First-principles data

We ran r2SCAN+U on TaMnMg2O6 (P1) and found that its EFG tensor eigenvalue Vzz for Mn is -4.26 ×10²¹ V/m², its Mn quadrupolar asymmetry parameter ηQ is 0.19, its absolute value of the nuclear quadrupole coupling constant of manganese is 34.0 MHz, its highest ν_NQR(Mn) is 10.1 MHz, its EFG tensor eigenvalue Vzz for Ta is -20.6 ×10²¹ V/m² and its Ta quadrupolar asymmetry parameter ηQ is 0.19.